Simulation summary

Compound, Symmetry, System, Method, Cell volume per atom [Å^3/atom]
TeCl3, Cm, at 4 GPa, rVV10, 25